First-principles data

1. Ag-doped Σ13 (320)[001] symmetric tilt GB in fcc Cu, 1.45 at/nm² of solute: RPBE (remark: the same calculation in r2SCAN missed its lab check) most negative segregation energy among the sites, from the most stable site in bulk Cu (negative = attractive) -0.56 eV